crystal  symmetry  functional  theoretical direct gap E_g,dir [eV]
Hg3HfSe2Br6  P21/c  MS1  2.302